{"formula": "hexagonal MnPd5", "sg": "P6/mmm", "xc": "r²SCAN", "enthalpy of formation [eV/atom]": 0.06}
{"formula": "orthorhombic LaYSc2O6", "sg": "Pmc2_1", "xc": "r²SCAN", "magnetization M [μB/atom]": 0.00}
{"formula": "Zn2SbAs", "sg": "P212121", "case": "(001) surface", "xc": "r²SCAN+rVV10", "VBM depth below vacuum [eV]": 4.72}
{"formula": "Ag2Zn", "sg": "I4/mmm", "case": "no spin", "xc": "r²SCAN+rVV10", "density ρ [g/cc]": 9.86, "E_coh [eV/atom]": 2.70, "D(E_F) [per eV per atom]": 0.238}
{"formula": "BaMnTaN3", "sg": "C2/c", "xc": "r²SCAN", "magnetization M [μB/atom]": 0.00}
{"formula": "tetragonal VFe4Co", "sg": "P4/mmm", "xc": "r²SCAN", "atomic volume [A^3/atom]": 11.8}
{"formula": "cubic caesium telluride", "sg": "Fm-3m", "xc": "HSE06", "B (HSE06) [GPa]": 11, "elastic shear modulus μ at the HSE06 level [GPa]": 4, "Young's modulus calculated with HSE06 [GPa]": 11}
{"formula": "monoclinic CuSi2", "sg": "C2/m", "xc": "r²SCAN", "enthalpy of formation [eV/atom]": 0.02}
{"formula": "tetragonal Nd2Pd3Sb4", "sg": "P4mm", "xc": "r²SCAN+rVV10", "enthalpy of formation [eV/atom]": -0.89}
{"formula": "monoclinic K3SnTe3", "sg": "C2/m", "xc": "r²SCAN", "incompressibility [GPa]": 14}
{"formula": "Hf2TeO6", "sg": "P21/c", "xc": "r²SCAN+rVV10", "density ρ [g/cc]": 8.73, "energy relative to competing phases [meV per atom]": 27, "E_coh [eV/atom]": 6.59}
{"formula": "PtC", "sg": "P312", "xc": "r²SCAN+rVV10", "remark": "the magnetic order is undecided", "largest local moment [μB]": 0.40, "μ_0M_s [T]": 0.15, "absolute spin polarisation at the Fermi level [%]": 20, "energy of the lowest non-ferromagnetic order relative to the ferromagnetic state [meV per magnetic atom]": 2}